Simulation summary

When the (11-20) facet of 3R-copper gallium oxide (4.5 Å slab) is calculated with CHGNet 0.3.0 (machine-learned potential), the specific surface energy is 0.65 J m-2.
When the (101) facet of BaCo2As2 (I4/mmm) (11.1 Å slab) is calculated with PBEsol, the specific surface energy is 1.04 J m-2.
When the (100) facet of Au3CuSn4 (C2/m) (10.8 Å slab) is calculated with PBEsol, the specific surface energy is 1.02 J m-2.
When the (10-10) facet of AlN (aluminum nitride) (16.2 Å slab) is calculated with r2SCAN, the specific surface energy is 2.45 J m-2.
When the (11-20) surface of ZrMoN2 (P-6m2) (6.0 Å film) is calculated with PET-OMat-S (machine-learned potential), the specific surface energy is 1.18 J m-2.
We ran AM05 on the (11-20) facet of ordered Sn0.8Ge0.2Se0.2Te0.8 (R3m) (6.5 Å slab) (remark: doubtful: it includes the strain energy of another functional's geometry) and found that its specific surface energy is 0.38 J m-2.
When the (001) facet of ordered Zr0.5Ti0.5O2 (P2_1) (15.4 Å slab) is calculated with PBE, the specific surface energy is 2.09 J m-2.
We ran r2SCAN on the (100) facet of rutile vanadium dioxide (P4_2/mnm) (9.1 Å slab) (remark: doubtful: it includes the strain energy of another functional's geometry) and found that its specific surface energy is 0.78 J m-2.
When the (10-10) facet of YNiAl (P-62m) (12.1 Å slab) is calculated with PBE, the specific surface energy is 1.47 J m-2.
We ran PBE on the (010) facet of ordered PtGe0.5Si0.5 (Pmc2_1) (17.9 Å slab) (remark: doubtful: it includes the strain energy of another functional's geometry) and found that its specific surface energy is 1.63 J m-2.
When Sn (I41/amd) is measured, the mean surface energy is 0.685 J/m² (in Sn vapour, wire stretching). When the (100) surface of beta-Sn (I41/amd) (8.9 Å film) is calculated with LDA (remark: doubtful: it includes the strain energy of another functional's geometry), the specific surface energy is 0.54 J m-2.
When the (11-20) facet of rhombohedral aluminum carbide (R-3m) (5.0 Å slab) is calculated with PET-OMat-S (machine-learned potential), the specific surface energy is 1.93 J m-2.
We ran WC on the (10-10) facet of WZ aluminum arsenide (6.9 Å slab) (remark: doubtful: it includes the strain energy of another functional's geometry) and found that its specific surface energy is 0.69 J m-2.
When the (11-20) facet of CaCd2P2 (P-3m1) (4.3 Å slab) is calculated with PBE+D3 (remark: doubtful: it includes the strain energy of another functional's geometry), the specific surface energy is 0.95 J m-2.
We ran PET-OMat-S (machine-learned potential) on the (11-20) facet of AuAg3 (R-3m) (5.7 Å slab) and found that its specific surface energy is 0.85 J m-2.
When the (010) facet of ordered CdS0.6Se0.4 (Cm) (8.5 Å slab) is calculated with Stillinger-Weber (force field), the specific surface energy is 0.85 J m-2.
We ran r2SCAN on the (010) surface of TiSiN2O (Cc) (11.6 Å film) (remark: doubtful: it includes the strain energy of another functional's geometry) and found that its specific surface energy is 1.66 J m-2.
When the (110) facet of NbW2Si6 (C2/m) (8.6 Å slab) is calculated with LDA (VWN) (remark: doubtful: it includes the strain energy of another functional's geometry), the specific surface energy is 2.61 J m-2.
In experiments on SiO2 (amorphous), the mean surface energy is 0.259 J/m² (296 K, surface enthalpy, dried precipitated silica gel, heat of solution calorimetry). When the (001) facet of α-cristobalite silica (P4_12_12) (10.7 Å slab) is calculated with SevenNet-l3i5 (machine-learned potential), the specific surface energy is 1.90 J m-2.
When the (100) facet of SiWO4 (Cmmm) (12.7 Å slab) is calculated with PET-OMAD-S (machine-learned potential), the specific surface energy is 1.79 J m-2.
When the (100) facet of LiAgSe (P2_1) (12.3 Å slab) is calculated with PBEsol, the specific surface energy is 0.42 J m-2.
We ran PBE on the (100) facet of rutile germanium dioxide (P4_2/mnm) (4.4 Å slab) and found that its specific surface energy is 0.75 J m-2.
When the (110) surface of zinc-blende CdS (F-43m) (4.2 Å film) is calculated with PBE, the specific surface energy is 0.28 J m-2.
We ran PBEsol on the (001) facet of rock-salt rubidium fluoride (Fm-3m) (8.6 Å slab) (remark: doubtful: it includes the strain energy of another functional's geometry) and found that its specific surface energy is 0.17 J m-2.